Ag grain-boundary diffusion in fcc Au along the Σ5 (310)[001] symmetric tilt boundary
functional: DFT-r2SCAN
remark: this method missed its lab check
total activation energy for diffusion along [001]: 0.70 eV

Mo self-diffusion along the Σ9 (221)[1-10] symmetric tilt grain boundary in bcc Mo
functional: RPBE
remark: the same calculation in r2SCAN missed its lab check
total activation energy for diffusion along [11̄0]: 0.49 eV
total activation energy for diffusion along [114̄]: 1.96 eV
activation energy in the easiest direction minus the bulk value: -3.46 eV

Al diffusion along the coincidence interface of Cu(111) with β-Si3N4(0001), near-coincidence 9:1 cell, rotated through 0°, Si₃N₄ layer under -0.3% and -0.3% in-plane strain
functional: DFT-PBEsol
remark: the same calculation in r2SCAN missed its lab check; an idealized interface
total activation energy for diffusion along [1̄01]: 1.74 eV
total activation energy for diffusion along [12̄1]: 1.74 eV
activation energy in the easiest direction minus the bulk value: -0.24 eV
activation energy in the easiest direction minus the bulk value, plus the segregation energy: -0.46 eV

Ni grain-boundary diffusion in fcc Cu along the Σ5 (310)[001] symmetric tilt boundary
functional: DFT-r2SCAN
remark: this method missed its lab check
total activation energy for diffusion along [001]: 0.77 eV
total activation energy for diffusion along [13̄0]: 1.17 eV
activation energy in the easiest direction minus the bulk value: -1.51 eV
activation energy in the easiest direction minus the bulk value, plus the segregation energy: -1.51 eV

N grain-boundary diffusion in fcc Rh along the Σ5 (210)[001] symmetric tilt boundary
functional: DFT-PBEsol
remark: the same calculation in r2SCAN missed its lab check
total activation energy for diffusion along [001]: 0.84 eV
total activation energy for diffusion along [12̄0]: 1.06 eV
activation energy in the easiest direction minus the bulk value: -0.56 eV
activation energy in the easiest direction minus the bulk value, plus the segregation energy: -1.78 eV

B migration along a Σ3 [11̄0](111) symmetric tilt boundary of bcc-W
functional: RPBE
remark: the same calculation in r2SCAN missed its lab check
total activation energy for diffusion along [11̄0]: 2.32 eV
total activation energy for diffusion along [112̄]: 2.32 eV
activation energy in the easiest direction minus the bulk value: 0.75 eV
activation energy in the easiest direction minus the bulk value, plus the segregation energy: -2.48 eV

Ni grain-boundary diffusion in fcc Al along the Σ5 (310)[001] symmetric tilt boundary
functional: DFT-r2SCAN
remark: this method missed its lab check
total activation energy for diffusion along [001]: 1.01 eV
total activation energy for diffusion along [13̄0]: 1.62 eV
activation energy in the easiest direction minus the bulk value: -0.74 eV
activation energy in the easiest direction minus the bulk value, plus the segregation energy: -1.66 eV

Ti diffusion in bulk hcp Ru
functional: DFT-PBEsol
remark: the same calculation in r2SCAN missed its lab check
overall diffusion activation energy (migration plus any defect formation): 5.33 eV

hydrogen diffusion along the coincidence-site-lattice interface between rhodium (111) and titanium-terminated TiN(111), near-coincidence 16:13 cell, rotated through 13.9°, TiN layer under -0.4% and -0.4% in-plane strain
functional: DFT-r2SCAN
remark: this method missed its lab check; an idealized interface
total activation energy for diffusion along [1̄01]: 0.51 eV
total activation energy for diffusion along [12̄1]: 0.51 eV
activation energy in the easiest direction minus the bulk value: 0.13 eV
activation energy in the easiest direction minus the bulk value, plus the segregation energy: -0.19 eV

manganese diffusion along the coincidence-site-lattice interface between copper (111) and nitrogen-terminated TiN(111), near-coincidence 4:3 cell, rotated through 30°, TiN layer under -2.4% and -2.4% in-plane strain
functional: DFT-r2SCAN
remark: this method missed its lab check; an idealized interface
total activation energy for diffusion along [1̄01]: 1.00 eV
total activation energy for diffusion along [12̄1]: 1.00 eV
activation energy in the easiest direction minus the bulk value: -0.88 eV
activation energy in the easiest direction minus the bulk value, plus the segregation energy: -1.61 eV

H diffusion along the coincidence interface of Ru(0001) with Ti-terminated TiN(111), near-coincidence 16:13 cell, rotated through 13.9°, TiN layer under 0.3% and 0.3% in-plane strain
functional: RPBE
remark: the same calculation in r2SCAN missed its lab check; an idealized interface
total activation energy for diffusion along [21̄1̄0]: 0.61 eV
total activation energy for diffusion along [011̄0]: 0.61 eV
activation energy in the easiest direction minus the bulk value: 0.12 eV
activation energy in the easiest direction minus the bulk value, plus the segregation energy: -0.35 eV

S transport along the Σ9 (221) symmetric [11̄0]-tilt grain boundary in face-centered cubic Ag
functional: RPBE
remark: the same calculation in r2SCAN missed its lab check
total activation energy for diffusion along [11̄0]: 0.40 eV
total activation energy for diffusion along [114̄]: 0.74 eV

Cu self-diffusion along the coincidence interface of Cu(111) with two sheets of 2H-MoS2, near-coincidence 19:12 cell, rotated through 6.6°, MoS₂ layer under -0.2% and -0.2% in-plane strain
functional: r²SCAN+rVV10
remark: the same calculation in r2SCAN missed its lab check; an idealized interface
total activation energy for diffusion along [1̄01]: 1.19 eV
total activation energy for diffusion along [12̄1]: 1.19 eV
activation energy in the easiest direction minus the bulk value: -0.90 eV

Ir self-diffusion along the Σ9 (221)[1-10] symmetric tilt grain boundary in fcc Ir
functional: DFT-r2SCAN
remark: this method missed its lab check
total activation energy for diffusion along [11̄0]: 2.78 eV
total activation energy for diffusion along [114̄]: 2.91 eV
activation energy in the easiest direction minus the bulk value: -1.55 eV

Ir self-diffusion along the coincidence interface of Ir(111) with TiN(001), near-coincidence 16:11 cell, rotated through 4.3°, TiN layer under 3.6% and 0.3% in-plane strain
functional: DFT-r2SCAN
remark: this method missed its lab check; an idealized interface
total activation energy for diffusion along [1̄01]: 2.83 eV
total activation energy for diffusion along [12̄1]: 2.83 eV
activation energy in the easiest direction minus the bulk value: -1.50 eV

H diffusion along the coincidence interface of Rh(111) with Al-terminated α-Al2O3(0001), near-coincidence 3:1 cell, rotated through 30°, Al₂O₃ layer under -2.2% and -2.2% in-plane strain
functional: DFT-r2SCAN
remark: this method missed its lab check; an idealized interface; the cell's two interfaces act on each other across the thin layer
total activation energy for diffusion along [1̄01]: 0.29 eV
total activation energy for diffusion along [12̄1]: 0.29 eV
activation energy in the easiest direction minus the bulk value: -0.08 eV
activation energy in the easiest direction minus the bulk value, plus the segregation energy: -0.09 eV